trigonal NbHf₂Se₂Te₄ (space group P3m1, trigonal)
functional: DFT-HSE06
density of states within about 0.2 eV of the Fermi level: 0.451 states/eV per atom

Zr4Ti4CuAg3 (space group I4mm)
functional: SOGGA
volume: 18.0 Å³/atom

orthorhombic CdSr₂IrO₅ (space group Immm, orthorhombic)
functional: vdW-DF2
density of states within about 0.2 eV of the Fermi level: 0.464 states/eV per atom

Fe2Co7 (space group P-31m)
functional: PBEsol+SOC
net magnetic moment: 1.80 μB/atom

monoclinic Sn₄Zn₂S₃Se₃ (space group C2/m, monoclinic)
functional: DFT-PBEsol
formation energy: -0.41 eV/atom

trigonal YGaN₂ (space group P3m1, trigonal)
functional: DFT-PBEsol
lowest optical phonon at the zone centre (negative if imaginary): 50.26 cm⁻¹
mean electronic relative permittivity: 6.998
long-wavelength refractive index (mean over directions): 2.645

orthorhombic Ta₂Cd (space group Fmmm, orthorhombic)
functional: DFT-HSE06
remark: doubtful: it includes the strain energy of another functional's geometry
formation energy: 0.11 eV/atom

monoclinic In₂MnZr₂S₆ (space group C2/m, monoclinic)
functional: DFT-PBEsol
net magnetic moment: 0.45 μB/atom

cubic MgPo (space group F4̄3m, cubic)
functional: DFT-r2SCAN
volume: 36.9 Å³/atom

GeSb2Se2Te2 (space group R-3m)
functional: MACE-MPA-0 (machine-learned potential)
volume: 27.4 Å³/atom

trigonal Zr₂Sn₂S₅Se₃ (space group P3m1, trigonal)
functional: HSE06+D3
volume: 24.4 Å³/atom

tetragonal CeIrAl₄Ga₂ (space group P4/mmm, tetragonal), shear strain of +4.5% between the [110] and [001] directions
functional: DFT-r2SCAN
density of states within about 0.2 eV of the Fermi level: 0.712 states/eV per atom
energy relative to the unstrained cell: 8.018 meV/atom
shear stress: 3.121 GPa

monoclinic AgCd₂GaTe₄ (space group Pm, monoclinic)
functional: DFT-PBEsol
remark: without LO-TO splitting
highest zone-center phonon frequency: 207 cm-1

IrN2 (space group P21/c), -0.5% uniaxial strain along [010]
functional: PET-OMat-S (machine-learned potential)
energy relative to the unstrained cell: 0.655 meV/atom
uniaxial stress, positive in tension: -4.371 GPa

monoclinic ZrTi₂Nb₆ (space group C2/m, monoclinic)
functional: AM05
density of states within about 0.2 eV of the Fermi level: 1.625 states/eV per atom

SiO2 (space group P21), +3% shear strain between [100] and [010]
functional: DFT (LDA)
hole mass (harmonic mean over directions): 2.241 m_e
energy relative to the unstrained cell: 0.874 meV/atom
shear stress: 0.739 GPa